Simulation summary

rev-vdW-DF2 run on surface reaction Ir(CH3C(O)CHC(CH2)O)(C2H4)2* = Ir(C2H4)2* + CH3C(O)CHC(CH2)O* at Ir(100) (remark: this method missed its lab check; a bond is so stretched that an adsorbate may be little more than its pieces; the barrier may be too low, as DFT didn't follow the whole path) finished: activation barrier relative to the adsorbed reactant = 0.21 eV
rev-vdW-DF2 run on the reaction H2* → 2 H* on Ru(0001) precovered with 2.9 CH2CHCH2 per nm², 1.02 nm² cell (remark: this method missed its lab check on clean surfaces' barriers) finished: activation barrier relative to the adsorbed reactant = 0.01 eV, Ea of the reverse step, with the products adsorbed apart as the reference = 0.77 eV, transition-state energy relative to the gas-phase reactant = -0.41 eV, change in transition-state energy from the clean surface, with both energies relative to the gas = 0.07 eV
rev-vdW-DF2 run on the reaction C2H6* → C2H5* + H* on Rh(100) (remark: this method missed its lab check) finished: activation barrier relative to the adsorbed reactant = 0.43 eV, transition-state energy relative to the gas-phase reactant = 0.13 eV
optB88-vdW//rev-vdW-DF2 run on MoOCl4* → MoCl4* + O* on Mo(321) precovered with 10.8 NH/nm², cell cross-section 1.11 nm^2 (remark: the same calculation in rev-vdW-DF2 missed its lab check on clean surfaces' barriers; the layer rearranges into a higher form than its reference, and a lower one may exist; a pose with a barely broken bond is lower; an adsorbed state may be short-lived; only an estimate, as no saddle converged) finished: activation barrier relative to the adsorbed reactant = 0.62 eV
RPBE//rev-vdW-DF2 run on bond-breaking step Al(C2H5)3Cl* → Al(C2H5)2Cl* + C2H5* on the Al/Cu-terminated (101) slab of θ-CuAl2 (remark: an earlier saddle may be higher; only an estimate, as no saddle converged) finished: activation barrier relative to the adsorbed reactant = 0.05 eV